Calculated properties

At the transition-state theory on rev-vdW-DF2//r2SCAN+rVV10 level, the etch step Cl2(g) → Cl (on a further Ge) + Cl (on a further Si), with the surface's Si-Ge parted (the first reaction of Cl2 near the Si-Ge dimer bond of (*Ge)2(*GeH)SiH) on Si0.5Ge0.5(100) 2×1 with a single H bonded to each dimer atom (1.22 nm² cell, Ge site starting with one 1.54 Å bond to H and 2.40, 2.41 and 2.44 Å bonds to Si) (remark: r2SCAN+rVV10 missed its lab check on barriers; another bond may react more easily; one random arrangement of the alloy) shows a log10 of the rate of crossing the barrier in s⁻¹ (from the gas at 1 Torr, per free site, 25 °C) of 2.9, a log10 of the rate of crossing the barrier in s⁻¹ (from the gas at 1 Torr, per free site, 250 °C) of 2.7, a log10 of the rate of crossing the barrier in s⁻¹ (from the gas at 1 Torr, per free site, 600 °C) of 2.7, a log10 of the rate constant of crossing the barrier in s⁻¹ (from the adsorbed state, 25 °C) of 8.9, a log10 of the rate constant of crossing the barrier in s⁻¹ (from the adsorbed state, 250 °C) of 10.2 and a log10 of the rate constant of crossing the barrier in s⁻¹ (from the adsorbed state, 600 °C) of 10.9.
At the transition-state theory on ωB97M-V//r2SCAN+rVV10 level, the etch step (*Si)2SiBr2 + HBr(g) → (*Si)SiBr3 + *SiH (HBr breaking the Si-Si back bond; once the site has reacted with 1 HBr) on Si(100) 2×1 with both atoms of every dimer bearing one Br (surface unit cell of 1.18 nm²) (remark: r2SCAN+rVV10 missed its lab check on barriers; a lower path may exist; includes the strain of a crowded layer) shows a log10 of the rate of crossing the barrier in s⁻¹ (from the gas at 1 Torr, per free site, 25 °C) of -28.3, a log10 of the rate of crossing the barrier in s⁻¹ (from the gas at 1 Torr, per free site, 250 °C) of -15.2, a log10 of the rate of crossing the barrier in s⁻¹ (from the gas at 1 Torr, per free site, 600 °C) of -8.1, a log10 of the rate constant of crossing the barrier in s⁻¹ (from the adsorbed state, 25 °C) of -22.6 and a log10 of the rate constant of crossing the barrier in s⁻¹ (from the adsorbed state, 250 °C) of -8.1.